Computed values

When an Ir substitutional on Si in beta-Si₃N₄ in P6₃/m (1/18 substitution) is calculated with MS-B86bl (remark: doubtful), the calculated largest E_g near the Fermi energy is 1.307 eV. Experimentally, undoped Si3N4 (amorphous) has a band gap of 5.0 eV (approximate value).

We ran r2SCAN+D3(BJ) on a nanosheet of SnSSe in P6₃mc (1-layer-thick film) and found that its hole effective mass m_h* harmonically averaged over directions is 0.388 m0.

We ran DFT-PBEsol on Fe₂Co₂Ge in R3̄m and found that its cell volume per atom is 11.2 Å3/atom.

When Sr₂Pd₂Ga in Fdd2 is calculated with PET-OMAD-S (machine-learned potential), the lowest ω_opt(Γ) (< 0 if imaginary) is 66.37 cm^-1.